clean wurtzite ZnO(10-10) surface, reaction ZnCl2(NMe3)* + NMe3(g) → ZnCl2(NMe3)2* at a top Zn atom (originally bonded to 3 O), lateral cell area of 1.34 nm² / HSE06-D3(BJ)//r²SCAN+rVV10 (remark: not checked against measurements; a state may be metastable) / reaction energy of the ligand's uptake -0.57 eV
AlMe2(OiPr) adsorbed on Si(100)-(2×1), with one F on each dimer atom, coverage 0.85 per nm², reacted: AlC5H13OF (with F from the surface, on Si) / HSE06-D3//r²SCAN+rVV10 (remark: not checked against measurements; counts from the monomer, though the vapour can be largely dimers; other products may be lower) / reactive adsorption energy from the gas (negative if exothermic) -1.97 eV
MgNi6Si6 (P6/mmm), r2SCAN structure / r²SCAN / mean Fermi velocity 5.07 ×10⁵ m/s
CH3CCHC(ads) on Ru(10-15) / rev-vdW-DF2 / net Bader charge on the adsorbate -0.75 e / work function change on adsorption (one adsorbate per 1.35 nm²) -0.28 eV / highest harmonic wavenumber of the adsorbate 3013 cm-1
amorphous Ga-Zn oxide (Ga:Zn = 2:1), Ga atom (bonded to 4 O; 3.98 Å from the defect) at interstitial H (charge -1; as H on metal; nearest metals Ga at 1.6 Å, Ga at 2.1 Å, Ga at 2.9 Å, Zn at 3.1 Å and Zn at 3.2 Å) / LAK on r²SCAN geometries (remark: such values missed their lab check; a learned potential made the glass; usually not the lowest form at this charge; includes a lasting rearrangement of the glass) / quadrupole coupling C_Q of ⁷¹Ga 5.6 MHz
C solute occupying an interstitial site at a Σ75 (3 -4 0)/(2 -11 10) asymmetric boundary in bcc Mo, θ = 52.2°, stability rank 102 (of 140 sites, from the most stable down) by ML interatomic potential, 0.67 solute atoms per nm² of area / r²SCAN / shortest C-Mo distance 1.98 Å / Bader charge of the C solute -1.57 e / Voronoi volume of the C solute 9.1 Å³
P21/c monoclinic phase of ZrO2 with N dopants at 6.25% of anion sites and charge-neutralizing O vacancies at 3.12% of sites, Zr32O58N4 periodic cell, no epitaxial constraint, relaxed lattice / r²SCAN+rVV10 / mean static permittivity (at fixed strain) 19.6 / lowest principal static permittivity (at fixed strain) 17.2 / middle principal static permittivity (at fixed strain) 20.4 / highest principal static permittivity (at fixed strain) 21.3
scandium-doped TiO2 anatase (2 Sc in place of titanium and 1 vacant oxygen site in 16 formula units), most stable configuration found, stress-free, Pm symmetry / r²SCAN+rVV10 (remark: not checked against measurements) / share of O in the valence band edge 0.96 / share of Ti in the conduction band edge 0.97
bare W(110) versus amorphous Si3N4 with 4.3 NH2 and 4.3 NH per nm², initial uptake of HfCl4 after the inhibitor butyltrihydroxysilane (100 Pa; a layer with a one-molecule gap in each cell wherever it stays), precursor at 10 Pa / transition-state theory on r²SCAN+rVV10 (no better than guessing on published processes) (remark: this method missed its lab check on sticking probabilities; first steps on ideal surfaces, not a film's selectivity; one patch of a glass that a learned potential made; the slab has a lower form; this approach missed its lab check on selectivity; uptake on Si3N4 may be too high; uptake on W(110) is rough) / log10 of the uptake rate on W(110) over that on Si3N4 (150 °C) -7.1 / log10 of the uptake rate on W(110) over that on Si3N4 (250 °C) -6.8 / log10 of the uptake rate on W(110) over that on Si3N4 (350 °C) -6.5
I transfer from adsorbed SiI2OC(CH3)(CHC(CH3)(O)) to the Si-terminated PtSi(011) surface (lattice constants b < a < c) to give SiIOC(CH3)(CHC(CH3)(O))* and I* / RPBE//rev-vdW-DF2 / activation barrier from the adsorbed reactant 0.21 eV
the reaction Al(CH3)Cl* → AlCl* + CH3* on Ni(111) / rev-vdW-DF2 / Al-C distance in the transition state (breaking bond) 2.38 Å / magnitude of the transition state's imaginary frequency (rigid slab) 76 cm-1 / net Bader charge on the adsorbate in the transition state 0.81 e / zero-point correction to the forward barrier -0.02 eV
polar orthorhombic (Pca21) Hf0.5Zr0.5O2 with Sc on 6.25% of the cation sites and compensating vacancies on 1.56% of the O sites, (001) film at -2% biaxial strain, one quasi-random Hf15Zr15Sc2O63 cell, single domain, axis 1 the long one and 3 along the polarization as counted from fluorite / r²SCAN+rVV10 / clamped-ion elastic constant C33 454 GPa
amorphous In-Ga-Zn oxide (In:Ga:Zn = 1:1:4), Ga atom (bonded to 4 O; 2.38 Å from the defect) at an O vacancy (charge +2; the missing O was bonded to 2 In, 1 Ga and 1 Zn; nearest metals In at 1.9 Å, Zn at 2.0 Å, Ga at 2.4 Å, In at 2.6 Å and Zn at 3.2 Å) / r²SCAN (remark: such values missed their lab check; a learned potential made the glass) / quadrupole coupling C_Q of ⁷¹Ga 31.8 MHz / field-gradient asymmetry η 0.57
amorphous InGaZnO4 (cooled at 270 K/ps), mean spectrum of 8 random O atoms, defect-free, quenched sample 4, 1 eV broadening, energy scale calibrated to ZnO's measured peak / r²SCAN with a full core hole (remark: such values missed their lab check; a learned potential made the glass) / onset of the O K-edge absorption (where the cross-section reaches 0.25 Mb) 531.80 eV / centroid of the O K-edge absorption (over 528 to 548 eV) 538.45 eV / peak energy of the O K-edge absorption (1st of 2 peaks) 534.0 eV / peak energy of the O K-edge absorption (2nd of 2 peaks) 538.7 eV
isolated system of one neutral helium atom and one neutral chromium atom, lowest-energy state found, with respect to the isolated atoms / scalar-relativistic PBE0 (remark: not checked against measurements) / interaction energy (1.2 Å apart) 5.425 eV / interaction energy (1.3 Å apart) 3.648 eV / interaction energy (1.4 Å apart) 2.431 eV / interaction energy (1.5 Å apart) 1.667 eV / interaction energy (1.6 Å apart) 1.183 eV / interaction energy (1.8 Å apart) 0.662 eV
monoclinic (P21/c) ZrO2 with La on 6.25% of the cation sites and compensating vacancies on 1.56% of the O sites, clamped to the polar phase's (111) plane at +2% biaxial strain, in its own lowest orientation, one quasi-random Zr30La2O63 cell / r²SCAN+rVV10 / density 6.033 g/cm³ / effective polar phonon frequency 324 cm-1